Computed values

## gaseous MoCl2(NCMe)2⁺, cation of: bis(acetonitrile)dichloromolybdenum
ωB97M-V//ωB97X-D3(BJ) results
ground-state spin multiplicity (2S + 1): 4

## gaseous NiCl2(cod), cod: 1,5-cyclooctadiene
ωB97M-V//PBE0-D3(BJ) results
remark: a ground state's spin is unsure
ground-state multiplicity: 3

## gaseous LaCl
ωB97M-V//PBE0-D3(BJ) results
remark: spin-contaminated; a ground state's spin is unsure
ground-state multiplicity: 1

## gaseous AsI2⁻, anion of: arsenic diiodide
ωB97M-V//ωB97X-D3(BJ) results
remark: a ground state's spin is unsure
ground-state spin multiplicity (2S + 1): 1

## gaseous SnH2(OMe)⁻, anion of: dihydrido(methoxo)tin
ωB97M-V//ωB97X-D3(BJ) results
ground-state spin multiplicity (2S + 1): 1

## gaseous Mo(NH2NH)Cl4
ωB97M-V//ωB97X-D3(BJ) results
spin multiplicity of the ground state: 2

## gaseous MoCl4(NH2)⁺, cation of: amidotetrachloromolybdenum
ωB97M-V//ωB97X-D3(BJ) results
ground-state spin multiplicity (2S + 1): 1

## gaseous TeCl⁺, cation of: tellurium monochloride
ωB97M-V//ωB97X-D3(BJ) results
ground-state spin multiplicity (2S + 1): 3

## gaseous Ir(mmp)3, mmp: 1-methoxy-2-methyl-2-propoxo
ωB97M-V//PBE0-D3(BJ) results
ground-state multiplicity: 1

## gaseous SeOBr⁺, cation of: bromooxoselenium
ωB97M-V//ωB97X-D3(BJ) results
ground-state spin multiplicity (2S + 1): 1

## gaseous MoClBr⁻, anion of: bromochloromolybdenum
ωB97M-V//ωB97X-D3(BJ) results
ground-state spin multiplicity (2S + 1): 6

## gaseous PtS2⁻, anion of: platinum disulfide
ωB97M-V//ωB97X-D3(BJ) results
remark: spin-contaminated
ground-state spin multiplicity (2S + 1): 2